| compound | case | theory | ⁶⁹Ga quadrupole coupling constant [MHz] | EFG asymmetry parameter η | atomic spin population (Voronoi partitioning) [electrons] | net p-electron spin within the atom's projector augmented-wave sphere [electrons] | d-orbital spin population in the atom's PAW sphere [electrons] |
|---|---|---|---|---|---|---|---|
| GaN | arsenic substituting for nitrogen paired with manganese substituting for gallium, charge -1, spin 5/2, about C3v symmetry, nucleus: Ga with 4 N at 1.90 to 1.99 Å, 2.84 Å from the atom with the most spin, mean of 3 alike | DFT-HSE06 | 9.64 | 0.50 | 0.007 | -0.002 | 0.004 |